DFT results

Calculations on orthorhombic HfTi2Cu3Ga3 (Amm2, #38) with WC (remark: doubtful: it includes the strain energy of another functional's geometry) yield an energy of mixing from HfCuGa and TiCuGa in the P-62m structure of 4.875 meV/atom.